[B3LYP-D4/C-PCM] second transition state in the aqueous cleavage of the Si-O bond of Si(CH3)2(OH)-OSiH3 (a cluster model of a low-k organosilicate) by HF2⁻ with NH4⁺, 3 further explicit waters, etchant at 1 mol/L, its parts already together, associative path; at this point: Si-O breaks and H transfer: length of the Si–O bond to the leaving group = 2.260 Å, modulus of the imaginary frequency ω_i = 90 cm⁻¹